First-principles data

bare Si(100), with buckled dimers (p(2×2)) versus methylated amorphous SiO2 (a model of SiOCH), with 2.8 Si-CH3 and 1.4 OH per nm², initial uptake of (tert-butyl)phosphine with no inhibitor, precursor at 10 Pa by transition-state theory on HSE06-D3(BJ)//r2SCAN+rVV10 (no better than guessing on published processes) (remark: r2SCAN+rVV10 missed its lab check on sticking probabilities; first steps on ideal surfaces, not a film's selectivity; one patch of a glass that a learned potential made; the limits are for a further step that takes 1 s or no time; the slab may have a lower form; this approach missed its lab check on selectivity; uptake on SiOCH may be too low; uptake on bare Si may be too low) => lower bound on log10 of the ratio of the uptake rate on bare Si to that on SiOCH at 500 °C 17.9, lower bound on log10 of the ratio of the uptake rate on bare Si to that on SiOCH at 600 °C 14.9, upper limit of log10 selectivity (ratio of uptake rates) for bare Si over SiOCH at 500 °C 20.1, upper limit of log10 selectivity (ratio of uptake rates) for bare Si over SiOCH at 600 °C 18.4